Calculated properties

* monoclinic Pt2CrSe6 (C2/m): r2SCAN+rVV10 Cr atomic magnetic moment μ(Cr) 2.81 Bohr magnetons